First-principles data

Crystal  Symmetry  System  Theory  Result  experiment
NbTiSr2O6  P4/mmm  -2% (001) biaxial strain  PBE  electronic density of states near the Fermi level (within about 0.2 eV) 0.195 states/eV per atom; elastic strain energy 13.23 meV per atom; mean biaxial stress (tension positive) -8.279 GPa  -
ZrHfCo4Si4  C2/m  -3% strain applied along the [100] axis  PBEsol  electronic density of states near the Fermi level (within about 0.2 eV) 0.573 states/eV per atom; elastic strain energy 11.27 meV per atom; σ (uniaxial, tension positive) -8.516 GPa  -
hcp Ag  P63/mmc  -  PBEsol  electronic density of states near the Fermi level (within about 0.2 eV) 0.290 states/eV per atom; mean Fermi velocity ⟨vF⟩ 12.89 10⁵ m/s; Hill shear modulus 35.45 GPa; E_VRH 96.58 GPa; stiffness matrix element C11 164.9 GPa; stiffness matrix element C12 101.3 GPa  Ag (Fm-3m): shear modulus 28 GPa (single crystal), Young's modulus 82.7 GPa (293 K, isotropic aggregate)
GaAg  R-3m  -  PBE  electronic density of states near the Fermi level (within about 0.2 eV) 0.355 states/eV per atom  -
cubic perovskite monostrontium ruthenate  -  -  r2SCAN  electronic density of states near the Fermi level (within about 0.2 eV) 0.231 states/eV per atom; spin polarization P close to the Fermi level -64.88 %; highest spin magnetic moment among all atomic sites 1.436 Bohr magnetons  SrRuO3 (perovskite, Pnma): ordered moment 1.4 μB (for Ru, neutron diffraction)
YLa3N  Pm-3m  -  WC  electronic density of states near the Fermi level (within about 0.2 eV) 1.037 states/eV per atom  -
NiAsS (nickel arsenide sulfide)  Immm  -  PBE  electronic density of states near the Fermi level (within about 0.2 eV) 0.344 states/eV per atom  -
ZrNbS3Te  P3m1  -  SCAN  electronic density of states near the Fermi level (within about 0.2 eV) 0.743 states/eV per atom  -